the gas-phase abstraction Cu(acac)2 + NH₂ → Cu(CH₃C(O)CHC(CH₂)O)(acac) + NH₃ (acac: acetylacetonate) was studied in r2SCAN-D4//ωB97X-D3(BJ) (remark: the same calculation in ωB97M-V missed its lab check on transition metals' reaction enthalpies), where its molar reaction enthalpy Δ_rH at T = 298 K equals -57.7 kJ/mol.

Within PW6B95-D3(BJ)//ωB97X-D3(BJ), the gas-phase protolysis Ti(CH3)2Cp2 + N2H4 → Ti(NH2NH)(CH3)2Cp + CpH (remark: the same calculation in ωB97M-V missed its lab check on transition metals' reaction enthalpies) is found to have a molar reaction enthalpy Δ_rH at T = 298 K of 43.0 kJ/mol.

Within PBE0-D3(BJ)//ωB97X-D3(BJ), the gas-phase oxidative addition Co(CO)2(NO) + HBr → CoHBr(CO)2(NO) (remark: the same calculation in ωB97M-V missed its lab check on transition metals' reaction enthalpies; spin-contaminated; the path may end in a higher isomer of the product) is found to have a molar reaction enthalpy Δ_rH at T = 298 K of -38.0 kJ/mol.

Within PW6B95-D3(BJ)//ωB97X-D3(BJ), the gas-phase protolysis TiH2CpCl + H2 → TiH3Cp + HCl (remark: the same calculation in ωB97M-V missed its lab check on transition metals' reaction enthalpies) is found to have a molar reaction enthalpy Δ_rH at T = 298 K of 208.7 kJ/mol.

the addition channel of the gas-phase MoO₂Br₂ + HF reaction leading to MoO(OH)Br₂F was studied in r2SCAN-D4//ωB97X-D3(BJ) (remark: not checked against measurements), where its molar reaction enthalpy Δ_rH at T = 298 K equals -25.9 kJ/mol.

the ligand-exchange pathway from TiHI₃ + AlH₃ to TiH₂I₂ + AlH₂I in the gas phase was studied in ωB97M-V//ωB97X-D3(BJ) (remark: not checked against measurements), where its molar reaction enthalpy Δ_rH at T = 298 K equals 28.2 kJ/mol, its ΔG of reaction at 100 °C and 1 bar equals 17.8 kJ/mol, its ΔG of reaction at 200 °C and 1 bar equals 14.2 kJ/mol, its ΔG of reaction at 300 °C and 1 bar equals 10.4 kJ/mol and its ΔG of reaction at 400 °C and 1 bar equals 6.4 kJ/mol.

Within PW6B95-D3(BJ)//ωB97X-D3(BJ), the gas-phase conversion of Al(CH₃O)Cl₂ to Al(CH₃O)₂Cl via protonolysis by CH₃OH with release of HCl is found to have a molar reaction enthalpy Δ_rH at T = 298 K of 20.9 kJ/mol.

Within PW6B95-D3(BJ)//ωB97X-D3(BJ), the ligand-exchange pathway from BBr₃ + AlI₃ to BBr₂I + AlBrI₂ in the gas phase (remark: not checked against measurements) is found to have a molar reaction enthalpy Δ_rH at T = 298 K of 6.8 kJ/mol.

Within PBE0-D3(BJ)//ωB97X-D3(BJ), NiCl₂ + GeH₄ → NiH(GeH₃)Cl₂ (gas phase, oxidative addition) (remark: the same calculation in ωB97M-V missed its lab check on transition metals' reaction enthalpies; spin-contaminated; a species has a lower, rearranged form) is found to have a molar reaction enthalpy Δ_rH at T = 298 K of 137.1 kJ/mol.

Within PBE0-D3(BJ)//ωB97X-D3(BJ), the gas-phase protolysis GaF3 + CH3C(O)OH → Ga(CH3C(O)O)F2 + HF is found to have a molar reaction enthalpy Δ_rH at T = 298 K of -59.9 kJ/mol.

Within r2SCAN-D4//ωB97X-D3(BJ), the gas-phase reaction Hf(CH3)2Cp2 + SiH3OSiOSiH3 → Hf(Si(CH3)(OSiH3)2)(CH3)Cp2 (second reactant: a molecular model of a twofold Si, which is a silylene; surface modeled: silica) (remark: not checked against measurements) is found to have a molar reaction enthalpy Δ_rH at T = 298 K of -177.8 kJ/mol.

the gas-phase ligand exchange Ru(MeCp)2 + Al(CH3)3 → Ru(MeCp)(CH3) + Al(MeCp)(CH3)2 was studied in ωB97M-V//ωB97X-D3(BJ) (remark: not checked against measurements), where its molar reaction enthalpy Δ_rH at T = 298 K equals 300.5 kJ/mol, its ΔG of reaction at 100 °C and 1 bar equals 283.0 kJ/mol, its ΔG of reaction at 200 °C and 1 bar equals 278.3 kJ/mol, its ΔG of reaction at 300 °C and 1 bar equals 273.5 kJ/mol and its ΔG of reaction at 400 °C and 1 bar equals 268.7 kJ/mol.

Within PW6B95-D3(BJ)//ωB97X-D3(BJ), the gas-phase conversion of RhF₆ to Rh(OOH)F₅ via protonolysis by H₂O₂ with release of HF (remark: the same calculation in ωB97M-V missed its lab check on transition metals' reaction enthalpies; spin-contaminated; a ground state's spin is unsure; a species has a lower, rearranged form) is found to have a molar reaction enthalpy Δ_rH at T = 298 K of -158.8 kJ/mol.

the protolysis reaction HBr + Si(CH₃)₃(N(CH₃)₂) → CH₄ + SiBr(CH₃)₂(N(CH₃)₂) in the gas phase was studied in ωB97M-V//ωB97X-D3(BJ), where its molar reaction enthalpy Δ_rH at T = 298 K equals -119.6 kJ/mol, its ΔG of reaction at 100 °C and 1 bar equals -115.5 kJ/mol, its ΔG of reaction at 200 °C and 1 bar equals -114.1 kJ/mol, its ΔG of reaction at 300 °C and 1 bar equals -112.4 kJ/mol and its ΔG of reaction at 400 °C and 1 bar equals -110.6 kJ/mol.

Within PW6B95-D3(BJ)//ωB97X-D3(BJ), the gas-phase reaction CpTa(CO)4 + HCl → TaCl(CO)₄ + C5H6 (remark: the same calculation in ωB97M-V missed its lab check on transition metals' reaction enthalpies) is found to have a molar reaction enthalpy Δ_rH at T = 298 K of 98.1 kJ/mol.

Within CCSD(T)//ωB97X-D3(BJ), the gas-phase silylation HfI4 + SiH2Cl2 → Hf(SiHCl2)I3 + HI (remark: not checked against measurements; an atom bridges the metal and another atom in the product) is found to have a molar reaction enthalpy Δ_rH at T = 298 K of 182.1 kJ/mol.